Compound & Case & Theory & Remark & Initial-state Ga 1s core-level shift (CLS) from the mean Ga binding energy in the defect-free film [eV] & Change in the atom's initial-state Ga 1s binding energy on introducing the defect [eV] \\
\hline
a-InGaZnO4 model prepared by cooling at 270 K/ps & Ga atom (bonded to 4 O; to 5 O without the defect; 3.66 Å from the defect) at an O vacancy (charge +2; the missing O was bonded to 1 In and 2 Zn; nearest metals Zn at 1.9 Å, Zn at 2.3 Å, In at 2.4 Å, Zn at 3.3 Å and In at 3.3 Å) & r2SCAN & not checked against measurements; a learned potential made the glass; without the cell's charged background, about 0.2 eV higher per unit of positive charge; with the core hole its sign may differ & -0.02 & -0.02 \\